Simulation summary

Crystal; Symmetry; Case; Method; Remark; Result
extra Ag atom in amorphous phosphosilicate with eight Si per P; -; +1 charge state, Fermi level at the middle of the gap, averaged over supercells using the most stable site in each; r2SCAN+rVV10 on r2SCAN geometries; "not checked against measurements; the glass is a bond-switching model"; "insertion energy relative to bulk Ag 1.20 eV; solution energy (atomic Ag reference) -1.97 eV"
zirconium disilicide (ZrSi₂); Cmcm; Ca substituting for Zr, chemical potentials bounded by the elemental phases or spontaneous vacancy formation, competing compounds not considered; r²SCAN; not checked against measurements; "dissolution energy of Ca from bulk Ca (Zr-rich) 1.33 eV; dissolution energy of Ca from bulk Ca (Si-rich) -0.26 eV"
MoC; P-6m2; Pt on C's site, rich limits set by the pure elements or spontaneous vacancies, ignoring other compounds; RPBE on r2SCAN geometries; not checked against measurements; "dissolution energy of Pt from bulk Pt (Mo-rich) 6.37 eV; dissolution energy of Pt from bulk Pt (C-rich) 6.74 eV"
molybdenum hemicarbide (Mo₂C); Pbcn; Os substituting for C, chemical potentials bounded by the elemental phases or spontaneous vacancy formation, competing compounds not considered; RPBE on r2SCAN geometries; not checked against measurements; "dissolution energy of Os from bulk Os (Mo-rich) 4.97 eV; dissolution energy of Os from bulk Os (C-rich) 5.52 eV"